Computed values

When substitutional Bi complexed with interstitial F in germanium (Ge) (at the experimental lattice parameters, charge state 0) is calculated with r²SCAN (remark: such values missed their lab check; one k-point can split like atoms by about 0.3 eV), the Ge 2p XPS binding energy shift from the pristine host (initial-state approximation, one atom 0.4 Å away from the defect center) is 0.11 eV, the initial-state Ge 2p BE shift vs. the perfect crystal (avg. of 3 atoms, 2.5 Å from defect center) is -0.12 eV, the initial-state Ge 2p BE shift vs. the perfect crystal (avg. of 3 atoms, 4.0 Å from defect center) is -0.10 eV, the initial-state Ge 2p BE shift vs. the perfect crystal (avg. of 3 atoms, 4.2 Å from defect center) is 0.12 eV, the initial-state Ge 2p BE shift vs. the perfect crystal (avg. of 3 atoms, 4.7 Å from defect center) is -0.10 eV and the Ge 2p XPS binding energy shift from the pristine host (initial-state approximation, one atom 4.8 Å away from the defect center) is 0.04 eV.